Sn3La6O2 in I4/mmm, no. 139, (101) face, 4.8 Å slab / HSE06 / computed bandgap 0.00 eV